First-principles data

Calculations on solid Mg(C5Me5)(C2H12B2N)(thf) (C2H12B2N has SMILES [BH3-][N+]([BH3-])(C)C) (molecular solid, space group: P21/c, formula units per primitive cell: 4) with r2SCAN-D4//rev-vdW-DF2 (remark: the same calculation in rev-vdW-DF2 missed its lab check on differences between like compounds; melting and decomposition are ignored; this method overstates metal-organics' vapor pressures, on average over tenfold) yield a log10 of the vapor pressure in Pa at 25 °C of -2.2, a log10 of the vapor pressure in Pa at 125 °C of 2.8, a log10 of the vapor pressure in Pa at 175 °C of 4.4, a log10 of the vapor pressure in Pa at 225 °C of 5.7 and a temperature for a sublimation pressure of 1 Torr of 381 K.

With PBE0-D4//rev-vdW-DF2, we obtain for solid B3N3Cl6 (SMILES ClB1N(Cl)B(Cl)N(Cl)B(Cl)N1Cl) (molecular crystal, space group R3, 1 formula unit per primitive cell) (remark: the same calculation in rev-vdW-DF2 missed its lab check on differences between like compounds; melting and decomposition are ignored) a log10 of the vapor pressure in Pa at 25 °C of -0.7, a log10 of the vapor pressure in Pa at 75 °C of 1.6, a log10 of the vapor pressure in Pa at 125 °C of 3.4, a log10 of the vapor pressure in Pa at 175 °C of 4.7 and a temperature for a sublimation pressure of 1 Torr of 361 K.

With r2SCAN+rVV10//rev-vdW-DF2, we obtain for ZnBr2(s) (framework lattice, s.g. I41/acd, Z = 16 (primitive cell)) (remark: the same calculation in rev-vdW-DF2 missed its lab check on differences between like compounds; melting and decomposition are ignored) a log10 of the vapor pressure in Pa at 25 °C of -11.7, a log10 of the vapor pressure in Pa at 250 °C of -0.9, a log10 of the vapor pressure in Pa at 300 °C of 0.4, a log10 of the vapor pressure in Pa at 350 °C of 1.4 and a temperature for a sublimation pressure of 1 Torr of 663 K.

Calculations on solid Mn(C9H9S)(CO)3 (molecular crystal, space group P21/m, 2 formula units per primitive cell) with rev-vdW-DF2 (remark: this method missed its lab check on differences between like compounds; melting and decomposition are ignored; this method overstates metal-organics' vapor pressures, on average over tenfold; this functional's sublimation energies depend on the pseudopotentials) yield a log10 of the vapor pressure in Pa at 25 °C of -1.7, a log10 of the vapor pressure in Pa at 50 °C of -0.3, a log10 of the vapor pressure in Pa at 100 °C of 1.9, a log10 of the vapor pressure in Pa at 150 °C of 3.7 and a temperature for a sublimation pressure of 1 Torr of 378 K.

Calculations on solid Mg2(dmamp)2(acac)2 (crystalline molecular solid, P-1 symmetry, primitive-cell Z = 1) with r2SCAN-D4//rev-vdW-DF2 (remark: the same calculation in rev-vdW-DF2 missed its lab check on differences between like compounds; melting and decomposition are ignored; this method overstates metal-organics' vapor pressures, on average over tenfold) yield a log10 of the vapor pressure in Pa at 100 °C of 1.7.

With r2SCAN+rVV10//rev-vdW-DF2, we obtain for solid Fe(C5H4Br)2 (C5H4Br has SMILES Brc1ccc[cH-]1) (molecular crystal, space group P21, 2 formula units per primitive cell) (remark: the same calculation in rev-vdW-DF2 missed its lab check on differences between like compounds; melting and decomposition are ignored) a log10 of the vapor pressure in Pa at 25 °C of -1.5, a log10 of the vapor pressure in Pa at 50 °C of -0.1, a log10 of the vapor pressure in Pa at 100 °C of 2.0, a log10 of the vapor pressure in Pa at 150 °C of 3.6 and a temperature for a sublimation pressure of 1 Torr of 377 K.

With PBE0-D4//rev-vdW-DF2, we obtain for solid Cr(C16H22Si2) (C16H22Si2 has SMILES C[Si](C)(c1ccccc1)[Si](C)(C)c1ccccc1) (crystal of discrete molecules packed in Pnma, primitive cell of 4 f.u.) (remark: the same calculation in rev-vdW-DF2 missed its lab check on differences between like compounds; melting and decomposition are ignored; this method overstates metal-organics' vapor pressures, on average over tenfold; a very soft mode may overstate the entropy and pressure) a log10 of the vapor pressure in Pa at 25 °C of -1.6, a log10 of the vapor pressure in Pa at 100 °C of 2.1, a log10 of the vapor pressure in Pa at 150 °C of 3.8, a log10 of the vapor pressure in Pa at 200 °C of 5.2 and a temperature for a sublimation pressure of 1 Torr of 374 K.

Calculations on solid Fe(C11H16N)2 (C11H16N has SMILES c1cc[c-](CN2CCCCC2)c1) (molecular solid, space group: P21/c, formula units per primitive cell: 2) with r2SCAN-D4//rev-vdW-DF2 (remark: the same calculation in rev-vdW-DF2 missed its lab check on differences between like compounds; melting and decomposition are ignored; this method overstates metal-organics' vapor pressures, on average over tenfold; a very soft mode may overstate the entropy and pressure) yield a log10 of the vapor pressure in Pa at 25 °C of -4.6, a log10 of the vapor pressure in Pa at 175 °C of 2.9, a log10 of the vapor pressure in Pa at 225 °C of 4.4, a log10 of the vapor pressure in Pa at 275 °C of 5.6 and a temperature for a sublimation pressure of 1 Torr of 426 K.

Calculations on solid Zn(C8H14NO)2 (C8H14NO has SMILES CC([O-])=CC(C)=NC(C)C) (molecular crystal, space group Iba2, 4 formula units per primitive cell) with r2SCAN+rVV10//rev-vdW-DF2 (remark: the same calculation in rev-vdW-DF2 missed its lab check on differences between like compounds; melting and decomposition are ignored) yield a log10 of the vapor pressure in Pa at 25 °C of -6.6, a log10 of the vapor pressure in Pa at 125 °C of -0.4, a log10 of the vapor pressure in Pa at 175 °C of 1.6, a log10 of the vapor pressure in Pa at 225 °C of 3.2 and a temperature for a sublimation pressure of 1 Torr of 463 K.

With rev-vdW-DF2, we obtain for solid Fe2(C2H4OSe2)(CO)6 (C2H4OSe2 has SMILES [Se-]COC[Se-]) (molecular crystal, space group P21, 2 formula units per primitive cell, an ordered model of a disordered crystal) (remark: this method missed its lab check on differences between like compounds; melting and decomposition are ignored; this method overstates metal-organics' vapor pressures, on average over tenfold; this functional's sublimation energies depend on the pseudopotentials) a log10 of the vapor pressure in Pa at 25 °C of -0.7, a log10 of the vapor pressure in Pa at 75 °C of 1.8, a log10 of the vapor pressure in Pa at 125 °C of 3.7 and a temperature for a sublimation pressure of 1 Torr of 355 K.

With r2SCAN-D4//rev-vdW-DF2, we obtain for solid Re(C10H15)(CO)3 (C10H15 has SMILES CC1=C(C)CC(C)=C(C)[CH-]1) (molecular crystal, space group P21/c, Z = 4 in the primitive cell, hypothetical structure based on the Mn analogue) (remark: the same calculation in rev-vdW-DF2 missed its lab check on differences between like compounds; melting and decomposition are ignored; this method overstates metal-organics' vapor pressures, on average over tenfold) a log10 of the vapor pressure in Pa at 25 °C of 0.6, a log10 of the vapor pressure in Pa at 75 °C of 2.8, a log10 of the vapor pressure in Pa at 125 °C of 4.4 and a temperature for a sublimation pressure of 1 Torr of 332 K.